First-principles data

We ran HSE06 on r²SCAN geometries on an In atom (bonded to 5 O; 3.47 Å from the defect) at an O vacancy (charge 0; the missing O was bonded to 2 Ga and 1 Zn; nearest metals Ga at 1.1 Å, Zn at 2.1 Å, Ga at 2.8 Å, Ga at 3.0 Å and Ga at 3.2 Å) in amorphous InGaZnO4 (remark: such values missed their lab check, which had only other elements; a learned potential made the glass) and found that its C_Q(¹¹⁵In) is -151 MHz.